Computed values

Within r2SCAN, CdHgTe2 in I-42d is found to have an elastic constant C33 of 51.47 GPa, an elastic constant C44 of 19.94 GPa, a Poisson's ratio (Hill average) of 0.345, a longitudinal speed of sound in a polycrystal of 2.974 km/s, a transverse speed of sound in a polycrystal of 1.445 km/s and an elastic Debye temperature of 147.2 K.